Calculated properties

Compound  System  Theory  Remark  Infrared intensity (per cell, field normal to the surface) [km/mol]
α-cristobalite SiO2(101) with a single-silanol density of 4.9 nm⁻²  band of the Si-O stretch of OH bonded to Hf and Si (one mode per cell) at the reacting site after the step Hf-O-H* + InMe3 → Hf-O-InMe2* + CH4 (earlier: HfCl4 binds at O-H and loses Cl as HCl, then H2O replaces the grafted group's Cl with OH, releasing HCl (three times)), 1.6 nm² per periodic cell  GGA-PBEsol  not checked against measurements; noisy force constants; the product may have lower forms  33
clean Si(001)-(2×1) surface  band of the Si-Ge stretch of GeH3 bonded to Si (mixed with the motion of the slab's own bonds; one mode per cell) at the reacting site after the step GeH4(g) → GeH3* + H* (at the two atoms of one dimer (bare Si and bare Si)), 2.4 nm² per periodic cell  rev-vdW-DF2  not checked against measurements; the product may have lower forms  0.1
a-InGaZnO4 surface at a coverage of 6.9 OH/nm²  band of the Si-H stretch of SiH3 bonded to O (the 2nd highest in wavenumber of 3 such; one mode per cell) at the reacting site before the step O-H* + O-SiH3* → (O)2SiH2* + H2 (earlier: SiH3(NiPr2) binds at O-H and loses NiPr2 as HNiPr2), 1.2 nm² per periodic cell  rev-vdW-DF2  not checked against measurements; one small patch, and a learned potential made the glass  27
β-Si3N4(0001) surface terminated with 6.0 NH2 and 6.0 NH per nm²  band of the antisymmetric Si-N stretch of N bonded to Hf and two Si (one mode per cell) at the reacting site after the step N-H* + HfI4 → N-HfI3* + HI, 1.5 nm² per periodic cell  GGA-PBEsol  not checked against measurements; the product may have lower forms  42
pristine Ir(111) slab  band of the symmetric C-H stretch of CH3 bonded to Ir (one mode per cell) at the reacting site after the step GaMe3 → GaMe2* + Me*, 1.0 nm² per periodic cell  GGA-PBEsol  not checked against measurements; the product may have lower forms  2.1